{"compound": "tetragonal Y2TiAlC", "space_group": "P4/mmm, No. 123", "method": "PET-OMAD-S (machine-learned potential)", "V/N [Å^3/atom]": 19.7}